Calculated properties

(100) Au2NpSi2 surface (I4/mmm), d_slab = 8.3 Å / LDA / average DOS within approximately ±0.2 eV of the Fermi level 2.222 states/eV per atom / spin polarisation of the electronic states near the Fermi level 84.66 % / largest single-site spin moment (m_max) 3.786 μB
(11-20) SnPb2STe2 surface (P3m1), d_slab = 4.4 Å / r²SCAN+rVV10+SOC / surface energy γ 0.3 J/m2
CuYOSe (P4/nmm) / PBEsol / m_e* 0.23 m₀
MoW2HfSi7As (Amm2), dopants on nearby sites / r2SCAN (remark: doubtful: the reference from which the result counts may be unsound) / pair binding energy (negative = bound) 0.019 eV
SnPb2MgSe4 (P-1) / GW (G₀W₀@PBEsol) / calculated width of the largest electronic gap close to E_F 0.522 eV / calculated HOMO-LUMO energy gap ΔE_HL 0.522 eV
Al6N2P3As (Cm), O on the N site (O_N) (site 1 of 2), 1 out of 6 / r2SCAN / a-axis lattice constant 13.50 Å / cell parameter along the b axis 3.699 Å / c 8.494 Å / average distance from the impurity site to the 4 nearest atoms 2.159 Å / volume change per atom 1.500 %
V4N3 (I4/mmm), Ti substituting for V (5-fold site), 1 in 20 / LDA (remark: doubtful: it includes the strain energy of another functional's geometry) / substitution energy E_sub -1.3 eV
Sb2SSe2 (R3m) / rVV10 / bulk modulus B 40 GPa
AgIrZrSc (F-43m), neutral antisite Zr on the Ag sublattice (Zr_Ag), 32 atoms per supercell / PBEsol / average DOS within approximately ±0.4 eV of the Fermi level 0.789 states/eV per atom
(110) ordered AgTe0.5S0.5 surface (Cmc2_1), d_slab = 4.1 Å / r2SCAN (remark: doubtful: it includes the strain energy of another functional's geometry) / surface energy γ 0.2 J/m2
(110) Pt2Co3Fe5 surface (P4/mmm), d_slab = 7.7 Å / HISS (remark: doubtful) / spin polarisation of the electronic states near the Fermi level 5.57 %
(11-20) CuAuBa2As2 surface (P-6m2), d_slab = 8.8 Å / HSE06 / VBM depth below vacuum 3.5 eV
(110) ZnAgPtSc surface (F-43m), d_slab = 11.3 Å / LDA / workfunction 4.4 eV
Ba2YTaO6 (I4/m), (100) surface, 11.8 Å film / MS1 / E_vac − E_CBM 1.8 eV
InNa3Cl6 (R3) / HSE06 / a-axis lattice constant 6.909 Å / c 18.46 Å
Sc2PbZrO6 (R3) / vdW-DF / calculated width of the largest electronic gap close to E_F 3.347 eV / calculated HOMO-LUMO energy gap ΔE_HL 3.347 eV